Computed values

Au5 Cu4, film, in (001) orientation,, thickness ≈ 7 Å by DFT-HSE06 -> D(E) averaged from about 0.2 eV below to about 0.2 eV above E_F 0.171 states/eV per atom
P2 S1 Sc6 Te3 (P-1) by DFT-r2SCAN -> lattice parameter a 3.892 Å, length of lattice vector b 8.004 Å, unit-cell parameter c 8.899 Å
Bi1 Cd1 Cl6 K1 (P312), (11-20) slab, t_film = 6.9 Å by DFT-r2SCAN -> ionisation energy 7.56 eV
Sr3AlO4F (I4/mcm), Ca substituting for Sr (10-fold site), 1 in 12 by WC (remark: doubtful: it includes the strain energy of another functional's geometry) -> energy of substitution 0.53 eV